First-principles data

Task: estimate the HSE06-D3(BJ)//r2SCAN+rVV10 with a ωB97M-V cluster correction result for the etch step (*O)Si(OH)3 + H2O(g) → *OH + Si(OH)4(g) (H2O breaking the last Si-O back bond; once the site has reacted with 2 H2O) on a-SiO<sub>2</sub> with a free-OH surface coverage of 1.4 groups/nm² (at the Si that starts bonded to O at 1.62, O at 1.63, O at 1.63 and O at 1.64 Å, whose 1.64 Å bond breaks, 1.45 nm² cell) (remark: r2SCAN+rVV10 missed its lab check on barriers; a higher saddle may lie on the way; one patch of a glass that a learned potential made; one site of one small amorphous model; the barrier may be largely the molecule's release from another site; the surface is metastable, as it has a lower form).
Answer: energy barrier from the adsorbed reactants to the transition state 2.07 eV, relative TS energy (separated reactants = 0) 0.78 eV, reverse barrier from the adsorbed products 1.06 eV and effective barrier (largest energy rise from an earlier to a later state along the pathway, including desorption) 2.14 eV